DFT results

We ran HSE06 on Cd2Zn2RhSc (Imm2) and found that its mean bond length at the Cd site for 6-fold coordination is 2.649 angstrom.